Computed values

Task: estimate the PET-OMat-S (machine-learned potential) result for YScInN3 in #44.
Answer: formation energy -1.13 eV per atom

Task: estimate the GGA-PBE result for a free-standing 2D crystal of Ta2PdS6 in #12 (layer count 1) (remark: doubtful: it includes the strain energy of another functional's geometry).
Answer: formation energy -0.88 eV per atom